P63/mmc Co(0001) on P42/nmc HfO2(101) | r2SCAN+rVV10 (remark: this method failed a lab check: work of separation) | work of separation (WoS): 1.35 J/m2
C2/c LaNbO4 (110) grown on P41212 SiO2 (001) | r2SCAN+rVV10 | d_min (film–substrate): 1.60 Å
InAsSb (18.75% Sb)/AlAsSb (87.5% Sb) interface on a (001) InAs substrate | HSE06 + spin-orbit coupling | conduction band lineup (AlAs0.125Sb0.875 measured from InAs0.8125Sb0.1875): 1.30 eV | valence band lineup (InAs0.8125Sb0.1875 measured from AlAs0.125Sb0.875): 0.0848 eV | theoretical energy gap of InAs0.8125Sb0.1875: 0.112 eV | theoretical energy gap of AlAs0.125Sb0.875: 1.50 eV
Fm-3m NaF (100) grown on Pn-3m SiC2N4 (100), coincidence cell 2 | r2SCAN+rVV10 | work of separation (WoS): 0.0502 J/m2 | d_min (film–substrate): 2.57 Å | interface dipole potential: 0.439 eV
Fm-3m Cu (100) grown on Pbcn Mo2C (111) | r2SCAN+rVV10 | work of separation (WoS): 3.66 J/m2 | d_min (film–substrate): 2.06 Å | contact potential Vc: 0.529 eV
Pm-3m HoTl(100) on Fm-3m KF(100) | r2SCAN+rVV10 | d_min (film–substrate): 2.26 Å | interface dipole potential: 3.90 eV
Zn8TeSe2S5 [P-42m] | r²SCAN | density: 4.71 g/cm^3 | energy above the convex hull of competing phases: 30 meV atom⁻¹ | energy of cohesion: 2.98 eV/atom
F-43m LiZnN (100) grown on Fm-3m YN (100) | r2SCAN+rVV10 | work of separation (WoS): 2.15 J/m2 | d_min (film–substrate): 1.93 Å | interface dipole potential: 0.561 eV
Fm-3m KF (100)/R-3m LiRhO2 (10-14), coincidence cell 2 | r2SCAN+rVV10 with HSE06 band edges | valence band lineup (KF measured from LiRhO2): -3.67 eV | conduction band lineup (KF measured from LiRhO2): 1.35 eV
P-3m1 MgCl2 (0001)/R-3m YOF (0001) | r2SCAN+rVV10 with HSE06 band edges | valence band lineup (MgCl2 measured from YOF): -1.86 eV | conduction band lineup (MgCl2 measured from YOF): -1.51 eV
KY3ThCoNi2C9 [Pmn21, orthorhombic] | r²SCAN | cell volume per atom: 14.5 Å³ per atom
P63/mmc Mg(0001) on Cmcm TiSi2(001), fit 3 | r2SCAN+rVV10 | work of separation (WoS): 1.77 J/m2 | d_min (film–substrate): 2.64 Å | contact potential Vc: -0.727 eV